Simulation summary

Within HSE06, neutral Hᵢ in Rh₂BaSi₉ (P1̄) (48-atom cell) is found to have a theoretical largest energy gap near the Fermi level of 0.245 eV and a theoretical ε(lowest unoccupied) − ε(highest occupied) of 0.000 eV.